{"compound": "amorphous phase of InGaZnO4 (270 K/ps quench)", "system": "O atom (bonded to 1 In, 1 Ga and 2 Zn; 3.09 Å from the defect) at interstitial H (charge -1; as H on metal; nearest metals Ga at 1.6 Å, Zn at 2.3 Å, Zn at 2.5 Å, In at 3.1 Å and Ga at 3.1 Å)", "method": "r2SCAN meta-GGA", "remark": "such values missed their lab check; a learned potential made the glass; usually not the lowest form at this charge", "quadrupole coupling C_Q of ¹⁷O [MHz]": 2.83, "field-gradient asymmetry η": 0.35}